## β-silicon carbide, hafnium incorporated on the carbon sublattice, q = +2, Hf relaxed into a vacancy–Hf_i-like complex, phonon–electron scattering omitted, n_def = 1 × 10^20 cm^-3
HSE06 (partly with r2SCAN force constants) + T-matrix and Boltzmann transport results
remark: the same calculation in r2SCAN missed its lab check on dopants that give free carriers; the defect's scattering is probably a little low; may not be converged in the phonon mesh; from a small supercell, whose images affect the defect strongly
lattice thermal conductivity reduction at room temperature: 78 %
1/κ_defective − 1/κ_pristine at room temperature: 6.6 m K/kW